Simulation summary

- acetylacetone (enol) adsorbed on bare zinc-blende ZnS(110), coverage 0.82 per nm², intact: rev-vdW-DF2//r²SCAN+rVV10 (remark: the same calculation in r2SCAN+rVV10 missed its lab check) binding energy to the surface (negative if bound) -0.87 eV
- MnCl₂(101̄4) facet, reaction Mn(N2H4)2* + 2 Cl* → Mn vacancy + MnCl2(N2H4)2(g) at a top Mn atom (originally bonded to 5 Cl), cell area 1.58 nm²: HSE06-D3(BJ)//r²SCAN+rVV10 (remark: not checked against measurements) ΔE_des of the etch product 3.26 eV